[LC-ωPBE-D3(BJ)/SMD//B3LYP-D4] Si-O cleavage in Si(CH2CH2CF3)(OH)2-OSiH3, a model cluster for a low-k film or a monolayer of silane, by HF(aq) accompanied by H3O⁺, 3 more waters included explicitly, 1 mol dm⁻³ etchant with its components already associated, proceeds associatively (remark: this method missed its lab check): ΔG(TS4) vs. separated reactants (Si–O cleavage, 25 °C) = 54.4 kJ mol⁻¹, relative Gibbs energy of the post-reaction complex (25 °C, separated reactants as zero) = 26.2 kJ mol⁻¹
[LC-ωPBE-D3(BJ)/SMD//B3LYP-D4] the aqueous cleavage of the Si-O bond of SiF-O at a corner of the prism Si6O9, on the edge between its two triangles, whose other corners bear H (a cluster model of SiO2) by H3PO4, 3 further explicit waters, etchant at 1 mol/L, associative path (remark: this method missed its lab check; the vibrations don't confirm a saddle): ΔG(TS4) vs. separated reactants (Si–O cleavage, 25 °C) = 65.0 kJ mol⁻¹
[ωB97M-V/SMD//B3LYP-D4] the aqueous cleavage of the Si-O bond of Si(OH)F2-OSi(OH)3 (a cluster model of SiO2) by HO2⁻ (keeping its O-O bond), 3 further explicit waters, etchant at 1 mol/L, associative path (remark: this method missed its lab check; in ωB97M-V/SMD it lies below a neighboring minimum, so is no barrier from that side): ΔG(TS4) vs. separated reactants (Si–O cleavage, 25 °C) = -0.7 kJ mol⁻¹
[ωB97M-V/C-PCM//B3LYP-D4] wet-etch step in which HF in water breaks the Si-N bond of the SiCN cluster model SiF3-NHSi(CH3)3, explicit solvation by 3 further H2O, 1 mol dm⁻³ etchant, by an associative mechanism (remark: this method missed its lab check): Gibbs free energy of TS4 (Si–N cleavage and H transfer) relative to the separated reactants at 25 °C = 29.4 kJ mol⁻¹, relative Gibbs energy of the post-reaction complex (25 °C, separated reactants as zero) = -75.0 kJ mol⁻¹
[LC-ωPBE-D3(BJ)/SMD//B3LYP-D4] the aqueous cleavage of the Si-O bond of SiF3-OAl(OH)2(H2O) (a cluster model of a silicate of Al) by OH⁻, 3 further explicit waters, etchant at 1 mol/L, associative path (remark: this method missed its lab check; no saddle was found, so a constrained structure stands in for it; includes the metal's uptake of water; the metal may hold too few waters; forms with a further bridge, which can be much lower, were left out): ΔG(TS4) vs. separated reactants (Si–O cleavage, 25 °C) = -33.5 kJ mol⁻¹
[PBE0-D3(BJ)/SMD//B3LYP-D4] the aqueous cleavage of the In-O bond of InF2(H2O)-OIn(OH)2(H2O) (a cluster model of In2O3) by HF2⁻, 3 further explicit waters, etchant at 1 mol/L, a path on which the metal first binds the new group (remark: this method missed its lab check; includes the metal's uptake of water; the metal may hold too few waters; forms with a further bridge, which can be much lower, were left out): ΔG(TS4) vs. separated reactants (In–O cleavage, 25 °C) = -31.6 kJ mol⁻¹